{"compound": "tetragonal NbNO(100) surface", "space_group": "I41md, No. 109", "system": "film thickness 5.9 Å", "method": "SCAN", "electron affinity [eV]": 4.90}
{"compound": "monoclinic ordered Mg0.5Cd0.5Cl2", "space_group": "C2/m, No. 12", "system": "two-dimensional structure, layer count 1", "method": "PBEsol+D3(BJ)", "electron affinity [eV]": 3.82}